First-principles data

formula & case & functional & remark & transition-state energy relative to that on the clean surface, both referenced to the gas phase [eV] \\
\hline
reaction Rh(C2H4)2(acac)* → Rh(C2H4)(acac)* + C2H4* on Rh(111) precovered with 10.2 O per nm² & 1.57 nm² cell, acac: acetylacetonate & rev-vdW-DF2 & this method missed its lab check on clean surfaces' barriers; it binds differently on the clean surface; the clean surface's value is doubtful & 1.66 \\
elementary step (CH$_{3}$)$_{3}$CNH$_{2}$* → CH$_{3}$C(CH$_{2}$)(CH$_{3}$)NH$_{2}$* + H* on CH$_{3}$-covered Ru(0001) with 5.9 preadsorbed CH$_{3}$ per nm² & A = 1.02 nm² & RPBE//rev-vdW-DF2 & - & 1.14 \\